When S substituting for Co at the coincidence interface of B20 CoSi(001) with Ta-terminated WC-type TaN(0001) (substituting on the most open Co site, one solute atom per 1.54 nm², matched at 8:21 surface cells, rotated by 0°, TaN strained by -0.5% and -1.5%) is calculated with r²SCAN (remark: not checked against measurements; an idealized interface, with no sites tried inside the TaN; the host has moments that may be an artifact; the interface was relaxed in a higher electronic state; the solute relaxes over 1 Å off that site), the segregation energy relative to a substitutional site in bulk CoSi (negative = favorable segregation) is -2.79 eV.
We ran rev-vdW-DF2 on S substituting for Co at the coincidence interface of B20 CoSi(001) with two sheets of graphene (one solute atom per 0.77 nm², matched at 4:15 surface cells, rotated by 15°, graphene strained by 0.8% and -3%) (remark: not checked against measurements; an idealized interface, with no sites tried inside the graphene; the interface was relaxed in a higher electronic state; the solute relaxes over 1 Å off that site) and found that its lowest segregation energy, referenced to a substitutional site in bulk CoSi (negative values favour segregation) is -4.22 eV.
When Cl substituting for Si at the coincidence interface of B20 CoSi(001) with Ti(0001) (one solute atom per 1.15 nm², matched at 6:15 surface cells, rotated by 0°, Ti strained by 3.4% and -0.5%) is calculated with r²SCAN (remark: not checked against measurements; an idealized interface, with no sites tried inside the Ti; the partner has distorted; a lower structure may exist; a lower, rearranged form isn't counted; the host has moments that may be an artifact; the interface was relaxed in a higher electronic state; the solute relaxes over 1 Å off that site), the lowest segregation energy, referenced to a substitutional site in bulk CoSi (negative values favour segregation) is -3.96 eV.
We ran r²SCAN on chlorine on Co sites in the B20 CoSi(001) / Ti-terminated TiN(111) coincidence interface (substituting on the most open Co site, one solute atom per 1.15 nm², matched at 6:15 surface cells, rotated by 0°, TiN strained by 1.5% and -2.4%) (remark: not checked against measurements; an idealized interface, with no sites tried inside the TiN; the host has moments that may be an artifact; the interface was relaxed in a higher electronic state; the solute relaxes over 1 Å off that site) and found that its segregation energy relative to a substitutional site in bulk CoSi (negative = favorable segregation) is -3.51 eV.